{"compound": "Ga3Al5N7As", "space_group": "No. 8", "system": "Sn_{Ga} (site 1 of 3), site fraction 1/6", "method": "DFT-HSE06", "remark": "doubtful: the cell isn't fully relaxed", "energy of substitution [eV]": 2.7}
{"compound": "braggite (PdPt3S4)", "system": "As_{S}, site fraction 1/16", "method": "r²SCAN+SOC", "remark": "doubtful: it includes the strain energy of another functional's geometry", "energy of substitution [eV]": 1.0}
{"compound": "V2Ru3Fe3", "space_group": "No. 160", "system": "Cu_{Fe} (next to 1 Fe, 7 Ru and 6 V), site fraction 1/12", "method": "MACE-MPA-0 (machine-learned potential)", "energy of substitution [eV]": 0.2}
{"compound": "CdHgSeTe", "space_group": "P-4m2", "system": "I substituting for Te (next to 4 Hg), 1 in 8", "method": "DFT-r2SCAN", "energy of substitution [eV]": 0.1}
{"compound": "PdSn4", "space_group": "No. 12", "system": "Pt_{Pd}, site fraction 1/6", "method": "DFT-r2SCAN", "remark": "doubtful: it includes the strain energy of another functional's geometry", "energy of substitution [eV]": -0.3}
{"compound": "TlCdZrF7", "space_group": "Cmcm", "system": "Zn substituting for Cd, 1 in 4", "method": "DFT-r2SCAN", "energy of substitution [eV]": -0.1}
{"compound": "V3AsN", "space_group": "Cmcm", "system": "P substituting for N, 1 in 6", "method": "DFT (LDA)", "remark": "doubtful: it includes the strain energy of another functional's geometry", "energy of substitution [eV]": 3.5}
{"compound": "In3Ga5P2As6", "space_group": "No. 8", "system": "Se_{As} (site 2 of 6), site fraction 1/18", "method": "DFT-HSE06", "remark": "doubtful", "energy of substitution [eV]": 0.6}
{"compound": "Ag3PS4", "space_group": "No. 31", "system": "In_{Ag} (site 1 of 2), site fraction 1/12", "method": "DFT-HSE06", "remark": "doubtful: it includes the strain energy of another functional's geometry", "energy of substitution [eV]": 0.1}
{"compound": "SiO2", "space_group": "No. 12", "system": "Br_{O} (site 4 of 8), site fraction 1/24", "method": "r²SCAN+D3(BJ)-ATM", "remark": "doubtful: it includes the strain energy of another functional's geometry", "energy of substitution [eV]": 5.9}
{"compound": "Au3Ag3Ga", "space_group": "P63/m", "system": "Ge substituting for Ga, 1 in 4", "method": "DFT-r2SCAN", "remark": "doubtful", "energy of substitution [eV]": 0.6}
{"compound": "Ti3Pd4Ag", "space_group": "No. 51", "system": "Li_{Pd} (site 2 of 2), site fraction 1/16", "method": "DFT-PBEsol", "energy of substitution [eV]": 1.2}